Simulation summary

| Formula | System | Theory | Remark | Core-level C 1s binding energy (from the vacuum level of the adsorbate-free surface, calibrated to one measured line) [eV] |
|---|---|---|---|---|
| OH-terminated α-cristobalite SiO2(101) bearing 4.9 single Si–OH groups per square nanometer | C atom (bonded to 3 C and Y; one of 3 alike) of intact adsorbed Y(EtCp)3, adsorbate coverage of 0.61 per nm² | HSE06 ΔSCF on r2SCAN+rVV10 geometries | its lab check passed, but had no case like this | 289.09 |
| pristine (0001) facet of β-phase Si3N4 | C atom (bonded to 3 H and C; C-C 1.53 Å; one of 3 alike) of intact adsorbed W(NtBu)2(NMe2)2, adsorbate coverage of 0.67 per nm² | HSE06 ΔSCF on r2SCAN+rVV10 geometries | its lab check passed, but had no case like this; the surface is metastable, as it has a lower form; partly dissociated, with a bond stretched by over 18% | 290.07 |